Computed values

CaCu2SeS (C2/m) | DFT-HSE06 | crystal density 4.947 g/cc | mean distance to the closest neighbouring atom 2.508 angstrom | cell parameter a 14.95 angstrom | b 4.018 angstrom | c 6.980 angstrom | interaxial angle β in the conventional cell 117.0 °
Ba4N2FI (R-3m) | DFT-r2SCAN | crystal density 5.516 g/cc | mean distance to the closest neighbouring atom 2.916 angstrom | cell parameter a 4.105 angstrom | c 44.75 angstrom | average nearest-neighbor distance at the 6-coordinate I site 3.639 angstrom
Li2CrOBr5 (Cm) | DFT-HSE06 | crystal density 3.140 g/cc | mean distance to the closest neighbouring atom 2.208 angstrom | cell parameter a 7.404 angstrom | b 11.49 angstrom | c 6.913 angstrom | interaxial angle β in the conventional cell 120.0 °
MnFeNi4Cu2N2 (I4/mmm) | DFT-r2SCAN (remark: not the ground state) | crystal density 7.821 g/cc | mean distance to the closest neighbouring atom 2.028 angstrom | cell parameter a 5.270 angstrom | c 7.655 angstrom | mean Mn–neighbor distance (2 nearest neighbors) 1.934 angstrom | mean Fe–neighbor distance (2 nearest neighbors) 1.894 angstrom
Zr2BC (Amm2) | DFT-r2SCAN | crystal density 6.696 g/cc | mean distance to the closest neighbouring atom 2.154 angstrom | cell parameter a 3.117 angstrom | b 3.502 angstrom | c 9.325 angstrom | average nearest-neighbor distance at the 7-coordinate Zr site 2.554 angstrom
Al2S3 (Imm2) | DFT-r2SCAN | crystal density 2.285 g/cc | mean distance to the closest neighbouring atom 2.222 angstrom | cell parameter a 3.665 angstrom | b 11.13 angstrom | c 5.351 angstrom | d_avg (S site to first-shell neighbours) 2.264 angstrom; vs measured: Al2S3 (β, P63mc): density = 2.47 g/cm³
MgO (P42/mnm) | DFT-r2SCAN | crystal density 2.722 g/cc | mean distance to the closest neighbouring atom 1.948 angstrom | cell parameter a 5.490 angstrom | c 3.263 angstrom | average nearest-neighbor distance at the 4-coordinate Mg site 1.970 angstrom; vs measured: MgO (periclase, Fm-3m): density = 3.56 g/cm³ (listed as specific gravity)
CdZn3S4 (Pmm2) | DFT-r2SCAN | crystal density 4.341 g/cc | mean distance to the closest neighbouring atom 2.360 angstrom | cell parameter a 3.877 angstrom | b 7.805 angstrom | c 5.521 angstrom | average nearest-neighbor distance at the 4-coordinate S site 2.388 angstrom
MnFe5P (P4/mmm) | DFT-PBEsol (remark: doubtful) | crystal density 7.908 g/cc | mean distance to the closest neighbouring atom 2.294 angstrom | cell parameter a 3.551 angstrom | c 6.081 angstrom | d_avg (Fe site to first-shell neighbours) 2.375 angstrom
BaScGeF (P4/nmm) | DFT-r2SCAN | crystal density 4.487 g/cc | mean distance to the closest neighbouring atom 2.703 angstrom | cell parameter a 4.669 angstrom | c 9.300 angstrom | average nearest-neighbor distance at the 4-coordinate Sc site 2.720 angstrom
RbAgInF6 (C2) | DFT-r2SCAN | crystal density 4.051 g/cc | mean distance to the closest neighbouring atom 2.166 angstrom | cell parameter a 5.984 angstrom | b 9.753 angstrom | interaxial angle β in the conventional cell 92.07 ° | average nearest-neighbor distance at the 6-coordinate In site 2.091 angstrom
Eu4SSe2Te (Cmmm) | DFT-PBEsol | crystal density 7.063 g/cc | mean distance to the closest neighbouring atom 2.952 angstrom | cell parameter a 8.526 angstrom | b 12.03 angstrom | c 4.242 angstrom | average nearest-neighbor distance at the 6-coordinate Eu site 3.009 angstrom
InAl2GaP2Bi2 (Amm2) | DFT-r2SCAN | crystal density 5.499 g/cc | mean distance to the closest neighbouring atom 2.525 angstrom | cell parameter a 4.258 angstrom | b 8.416 angstrom | c 12.11 angstrom | mean Ga–neighbor distance (4 nearest neighbors) 2.602 angstrom
Ta2RhSi2 (P4/mbm) | DFT-r2SCAN | crystal density 11.73 g/cc | mean distance to the closest neighbouring atom 2.453 angstrom | cell parameter a 6.247 angstrom | c 3.779 angstrom | average nearest-neighbor distance at the 15-coordinate Ta site 2.931 angstrom
La2Al2SeS3 (Pm) | DFT-HSE06 | crystal density 4.758 g/cc | mean distance to the closest neighbouring atom 2.587 angstrom | cell parameter a 5.809 angstrom | b 4.021 angstrom | c 7.575 angstrom | interaxial angle β in the conventional cell 90.06 °
Na2HgSiTe4 (I-42m) | DFT-HSE06 | crystal density 4.579 g/cc | mean distance to the closest neighbouring atom 2.695 angstrom | cell parameter a 6.248 angstrom | c 14.59 angstrom | d_avg (Te site to first-shell neighbours) 2.512 angstrom
Zr2N (P-3m1) | DFT-r2SCAN | crystal density 6.623 g/cc | mean distance to the closest neighbouring atom 2.281 angstrom | cell parameter a 3.289 angstrom | c 5.257 angstrom | average nearest-neighbor distance at the 3-coordinate Zr site 2.281 angstrom
CsO2F2 (C2/m) | DFT-PBEsol | crystal density 2.624 g/cc | mean distance to the closest neighbouring atom 1.850 angstrom | cell parameter a 7.651 angstrom | b 4.582 angstrom | c 7.504 angstrom | interaxial angle β in the conventional cell 102.5 °
F (Fmmm), at 2 GPa | r2SCAN+D3(BJ) | crystal density 2.553 g/cc; vs measured: F2 (solid) at ambient pressure: density = 1.9 g/cm³
Cr2Te3Se (P2_1) | DFT-r2SCAN | crystal density 6.481 g/cc | mean distance to the closest neighbouring atom 2.660 angstrom | cell parameter a 6.625 angstrom | b 6.609 angstrom | c 6.639 angstrom | interaxial angle β in the conventional cell 94.24 °
Rb2HgTe (Fm-3m) | DFT-HSE06 | crystal density 5.023 g/cc | mean distance to the closest neighbouring atom 3.770 angstrom | cell parameter a 8.707 angstrom | average nearest-neighbor distance at the 8-coordinate Rb site 3.770 angstrom
Zn5CdO6 (R32) | DFT-r2SCAN | crystal density 6.185 g/cc | mean distance to the closest neighbouring atom 1.988 angstrom | cell parameter a 6.037 angstrom | c 13.66 angstrom | mean Cd–neighbor distance (5 nearest neighbors) 2.228 angstrom | mean Zn–neighbor distance (5 nearest neighbors) 2.099 angstrom
NiCuAl2 (R3m) | DFT-r2SCAN | crystal density 5.604 g/cc | mean distance to the closest neighbouring atom 2.473 angstrom | cell parameter a 2.722 angstrom | c 24.42 angstrom | average nearest-neighbor distance at the 12-coordinate Cu site 2.626 angstrom
Na2BiInTe4 (P2/m) | DFT-r2SCAN | crystal density 5.758 g/cc | mean distance to the closest neighbouring atom 3.098 angstrom | cell parameter a 7.611 angstrom | b 4.392 angstrom | c 8.001 angstrom | interaxial angle β in the conventional cell 108.4 °
Rb2BeO2 (I4/mmm) | DFT-HSE06 | crystal density 3.316 g/cc | mean distance to the closest neighbouring atom 1.988 angstrom | cell parameter a 4.142 angstrom | c 12.38 angstrom | average nearest-neighbor distance at the 5-coordinate Rb site 2.944 angstrom
CsRbCa2As2 (P4mm) | DFT-r2SCAN | crystal density 3.420 g/cc | mean distance to the closest neighbouring atom 3.193 angstrom | cell parameter a 5.173 angstrom | c 8.135 angstrom | average nearest-neighbor distance at the 4-coordinate As site 2.973 angstrom
TaTiW2 (Fm-3m) | DFT-r2SCAN | crystal density 15.14 g/cc | mean distance to the closest neighbouring atom 2.770 angstrom | cell parameter a 6.396 angstrom | average nearest-neighbor distance at the 8-coordinate Ti site 2.770 angstrom
Sb2Te3 (P2_1/m) | DFT-HSE06 | crystal density 5.861 g/cc | mean distance to the closest neighbouring atom 2.935 angstrom | cell parameter a 7.515 angstrom | b 4.254 angstrom | c 11.31 angstrom | interaxial angle β in the conventional cell 101.0 °; vs measured: Sb2Te3 (R-3m): density = 6.5 g/cm³ (300 K)
FeCo4 (R-3m) | DFT-r2SCAN | crystal density 8.780 g/cc | mean distance to the closest neighbouring atom 2.475 angstrom | cell parameter a 2.495 angstrom | c 30.70 angstrom | average nearest-neighbor distance at the 12-coordinate Fe site 2.518 angstrom
Cd2HgZn2Se5 (R3m) | DFT-r2SCAN | crystal density 5.967 g/cc | mean distance to the closest neighbouring atom 2.537 angstrom | cell parameter a 4.195 angstrom | c 52.09 angstrom | average nearest-neighbor distance at the 4-coordinate Se site 2.584 angstrom
Cu2TiSnO6 (Pmm2) | r2SCAN+D3(BJ) (remark: not the ground state) | crystal density 5.574 g/cc | mean distance to the closest neighbouring atom 1.916 angstrom | cell parameter a 3.140 angstrom | c 4.950 angstrom | average nearest-neighbor distance at the 4-coordinate Ti site 1.829 angstrom
PdInSb (P4/nmm) | DFT-r2SCAN | crystal density 8.347 g/cc | mean distance to the closest neighbouring atom 2.809 angstrom | cell parameter a 4.603 angstrom | c 6.442 angstrom | average nearest-neighbor distance at the 8-coordinate Pd site 2.809 angstrom